{"compound": "VRh2", "space_group": "I4/mmm, #139", "system": "constrained to the CrRh2 lattice", "method": "TM", "density of states within about 0.2 eV of the Fermi energy [states/eV per atom]": 1.099, "Fermi-surface average of vF [10⁵ m/s]": 4.166}